Simulation summary

1. diamond cubic Si, substitutional silver ($\mathrm{Ag_{Si}}$), charge 0, spin 1/2, about Cs symmetry, nucleus: Si with 4 Si at 2.35 to 2.36 Å, 6.71 Å from the atom with the most spin, mean of 2 alike: DFT-HSE06 (remark: not the lowest state that a search found; not HSE06's ground state; may be spin-contaminated; sensitive to the k-mesh; rough, as it's sensitive to the k-mesh; the isotropic part lacks core polarization) smallest-magnitude principal value of the ²⁹Si hyperfine tensor -15.7 MHz, ²⁹Si hyperfine parameter A$_{2}$ (principal values ordered by magnitude) -16.2 MHz, largest-magnitude principal value of the ²⁹Si hyperfine tensor -28.0 MHz